Calculated properties

We ran r2SCAN with HSE06 band edges on ruthenium at an interstitial site (Ru_i) in Si (remark: a lower state may be missing) and found that its ZPL of the conduction-band-to-defect transition (initial charge state +1) is 0.87 eV, its relaxation energy E_rel (electron capture, initial charge +1) is 0.05 eV and its photoluminescence linewidth at 300 K for recombination of a conduction-band electron with the defect in charge state +1 is 0.12 eV.

We ran optB88-vdW//r2SCAN+rVV10 on the reaction Mo(NtBu)2(NMe2)2 → Mo(NtBu)(NMe2)2* + NtBu* (Mo(NtBu)2(NMe2)2 = bis(tert-butylimido)bis(dimethylamido)molybdenum) at a full inhibitor layer of butanal (bound by butanal → C4H7O* + ½ H2; 4.0 per nm²), less one molecule per cell, on bare (110) face of tungsten (1.48 nm² of surface per supercell) (remark: not checked against measurements; a product has no bond to the surface, and might desorb) and found that its ΔE_rxn (separated reactants → adsorbed products) is 0.03 eV.

We ran HSE06-D3(BJ)//r2SCAN+rVV10 on the reaction Co* + 2 Cl* + 2 HI(g) → Co vacancy + CoI2(g) + 2 HCl(g) at a top Co atom (originally bonded to 5 Cl) on CoCl2(10-14) (periodic surface cell, 1.49 nm² in area) (remark: r2SCAN+rVV10 missed its lab check on which materials etch) and found that its net reaction energy per atom removed is 2.60 eV.

When the gas-phase dissociation BH3(NCMe) → BH2(NCMe) + H (NCMe: acetonitrile) is calculated with ωB97M-V//ωB97X-D3(BJ) (remark: not checked against measurements), the BDE(0 K) is 3.20 eV.

When an O atom (bonded to 2 Ga and 1 Zn; 3.22 Å from the defect) at an O vacancy (charge 0; the missing O was bonded to 1 Ga and 2 Zn; nearest metals Zn at 1.4 Å, Zn at 1.6 Å, Ga at 1.6 Å, Zn at 3.5 Å and Ga at 3.6 Å) in reduced-density amorphous InGaZnO4 (ρ = 5.24 g cm⁻³) is calculated with r²SCAN (remark: not checked against measurements; a learned potential made the glass; with the core hole its sign may differ), the initial-state chemical shift of the O 1s binding energy from its mean in the defect-free film is -0.15 eV and the O 1s BE shift (initial state only, same atom, defective minus pristine) is 0.07 eV.

When a ruthenium self-interstitial (Ru_i) in RuSi [#221] (Ru-Ru split interstitial at an Ru site, axis close to ⟨110⟩) is calculated with RPBE + dilute-defect thermodynamics with r2SCAN vibrations (remark: not checked against measurements), the log10 c_eq (per lattice site) at 400 °C, stoichiometric composition is -48.6, the log10 c_eq (per lattice site) at 400 °C, Ru-rich by 0.2 at.% is -46.7 and the log10 c_eq (per lattice site) at 400 °C, Si-rich by 0.2 at.% is -50.5.

We ran HSE06 on iron at an interstitial site (Fe_i) in GeSi3 [#115] (alloy with ordered site occupancies) (remark: a lower state may be missing; this method missed its lab check) and found that its q_max (stable charge states) is 1 e and its lowest stable charge state is 0.00 e.

When an In atom (bonded to 6 O; 3.18 Å from the defect) at interstitial H (charge -1; as H on metal; nearest metals In at 1.8 Å, Zn at 2.3 Å, Zn at 2.6 Å, Zn at 2.7 Å and In at 3.2 Å) in a-InZnO (In:Zn = 1:1) is calculated with LAK on r2SCAN geometries (remark: such values missed their lab check, which had only other elements; a learned potential made the glass; usually not the lowest form at this charge), the C_Q (e²qQ/h) of ¹¹⁵In is -116 MHz.